Task: estimate the HSE06@PBE result for a sheet of In3GaTe4 (Pm) (3 layers) (remark: doubtful).
Answer: IP 5.2 eV

Q: What does LDA give for the (010) face of O6Pb2TiZr (Amm2, #38) (8.0 Å film)?
A: The IP is 5.7 eV.

Task: estimate the rSCAN result for the (110) face of rock-salt AgCl (Fm-3m, #225) (9.6 Å film).
Answer: IP 5.7 eV
Experiment gives AgCl (Fm-3m) an ionisation energy of 6 eV (photoemission threshold).

Task: estimate the LDA result for the (010) face of α-O5V2 (Pmmn, #59) (17.4 Å film).
Answer: IP 6.6 eV

Q: What does revPBE give for the (010) surface of monoclinic ZrO2 (P21/c) (10.5 Å film)?
A: The IP is 3.6 eV.

Q: What does r2SCAN+D3(BJ) give for an atomically thin sheet of I2NbO (C2, #5) (2 layers)?
A: The IP is 5.5 eV.

Task: estimate the PBE0@PBE result for the (010) face of Ge3Si2Sn (Imm2, #44) (18.2 Å film, hydrogen-capped).
Answer: IP 4.8 eV

Task: estimate the WC result for the (11-20) face of AsGaInSb (R3m, #160) (6.6 Å film).
Answer: IP 4.7 eV